SrZn2Ga5 (Immm, No. 71) by r²SCAN -> nearest-neighbour bond length d(Zn–Ga) 2.50 angstrom, nearest-neighbour bond length d(Sr–Zn) 3.35 angstrom
KNaNbOF5 (Pna2_1, No. 33) by r²SCAN -> nearest-neighbour bond length d(Nb–O) 1.74 angstrom, nearest-neighbour bond length d(Nb–F) 1.95 angstrom, nearest-neighbour bond length d(Na–F) 2.23 angstrom, nearest-neighbour bond length d(K–F) 2.66 angstrom